Calculated properties

formula & symmetry & system & theory & remark & result \\
\hline
Zn7S4TeSe2 & Cm & - & DFT (PBEsol) & - & lowest zone-center optical phonon frequency (negative if imaginary) 41.02 cm-1 \\
GaRhFeZr & F-43m & at a pressure of 3 GPa & DFT (PBEsol) & - & lowest zone-center optical phonon frequency (negative if imaginary) 198.5 cm-1 \\
AlZnCuIr & I-4m2 & using the IrCuZnGa cell parameters & DFT (PBEsol) & - & lowest zone-center optical phonon frequency (negative if imaginary) 103.0 cm-1 \\
CaMgSbH & P4/nmm & on the lattice of CaMgBiH & PET-OMAD-S (machine-learned potential) & - & lowest zone-center optical phonon frequency (negative if imaginary) 82.16 cm-1 \\
AlKO2 & Pna2_1 & using the AgAlO2 cell parameters & HSE06 hybrid DFT & - & lowest zone-center optical phonon frequency (negative if imaginary) -79.51 cm-1 \\
ordered TlCd0.5Zn0.5F3 & P4/mmm & -1.2% (001) biaxial strain & DFT (PBEsol) & doubtful: two programs disagree under PBEsol & lowest zone-center optical phonon frequency (negative if imaginary) -54.22 cm-1 \\
rock-salt CdO & - & -0.8% uniaxial strain parallel to [001] & r2SCAN meta-GGA & - & lowest zone-center optical phonon frequency (negative if imaginary) 255.4 cm-1 \\
In3AlP3As & Amm2 & +1.2% biaxial strain in the (010) plane & r2SCAN meta-GGA & - & lowest zone-center optical phonon frequency (negative if imaginary) 55.42 cm-1 \\
ordered Mg0.25Hg0.25Zn0.5O & Pmm2 & - & r2SCAN meta-GGA & - & lowest zone-center optical phonon frequency (negative if imaginary) 32.11 cm-1; mean κ_lat (T = 300 K) 4.630 W/(m·K); average κL at 300 K (isotopically pure) 4.809 W/(m·K) \\
Bi2S2Te & C2/m & -1.5% uniaxial strain parallel to [100] & r²SCAN+D3(BJ) & - & lowest zone-center optical phonon frequency (negative if imaginary) 44.39 cm-1 \\
ordered Al0.5In0.5SiS3 & Cm & - & rVV10 & - & lowest zone-center optical phonon frequency (negative if imaginary) 56.44 cm-1 \\
ScN & P-6m2 & - & DFT-LDA & - & lowest zone-center optical phonon frequency (negative if imaginary) -173.0 cm-1 \\
ordered Cs0.4Li0.6I & C2/m & at a pressure of 6 GPa & r2SCAN meta-GGA & - & lowest zone-center optical phonon frequency (negative if imaginary) 45.48 cm-1; ⟨ε∞⟩ 3.707; static refractive index n(0) averaged over directions 1.925 \\
NbGaO4 & F-43m & -0.75% uniaxial strain parallel to [110] & N12 & - & lowest zone-center optical phonon frequency (negative if imaginary) 32.01 cm-1; ⟨ε∞⟩ 2.359; static refractive index n(0) averaged over directions 1.536 \\
AuNi & P4/nmm & at a pressure of 2 GPa & r2SCAN meta-GGA & - & lowest zone-center optical phonon frequency (negative if imaginary) 71.17 cm-1 \\
Ta2ZnO6 & C2/m & using the CdTa2O6 cell parameters & r2SCAN meta-GGA & - & lowest zone-center optical phonon frequency (negative if imaginary) -119.5 cm-1; ⟨ε∞⟩ 4.143; static refractive index n(0) averaged over directions 2.035 \\
PdLa2Mg2 & I4/mmm & using the Mg2Sc2Pd cell parameters & DFT (PBEsol) & - & lowest zone-center optical phonon frequency (negative if imaginary) 69.82 cm-1 \\
InCuY & C2/m & - & MACE-MPA-0 (machine-learned potential) & - & lowest zone-center optical phonon frequency (negative if imaginary) 82.74 cm-1 \\
ZnSe & R3m & -1% (0001) biaxial strain & HSE06 hybrid DFT & - & lowest zone-center optical phonon frequency (negative if imaginary) 44.11 cm-1 \\
In4AlSb5 & I-4m2 & - & PBEsol+D3(BJ) & - & lowest zone-center optical phonon frequency (negative if imaginary) 33.49 cm-1 \\
Al2In4PSb5 & P3m1 & ε_biax = +3% in the (0001) plane, all other strains zero & r2SCAN meta-GGA & - & lowest zone-center optical phonon frequency (negative if imaginary) 26.14 cm-1 \\
Ru2HfB2 & I4/mmm & at a pressure of 8 GPa & DFT (PBEsol) & - & lowest zone-center optical phonon frequency (negative if imaginary) 132.2 cm-1 \\
BaGeTeO6 & P-6c2 & - & DFT (PBEsol) & - & lowest zone-center optical phonon frequency (negative if imaginary) 55.02 cm-1; ⟨ε∞⟩ 3.551; static refractive index n(0) averaged over directions 1.884; refractive index difference ne − no -0.132 \\
ordered Ba0.25Sr0.75NiSi & I4mm & at a pressure of 4 GPa & PET-MAD-S 1.6 (machine-learned potential) & - & lowest zone-center optical phonon frequency (negative if imaginary) 91.78 cm-1 \\